First-principles data

Compound; Method; Elastic tensor component C33 [GPa]; Elastic tensor component C44 [GPa]; Elastic tensor component C66 [GPa]
pyrite-type nickel disulfide; B3LYP; 148; 60.4; 60.4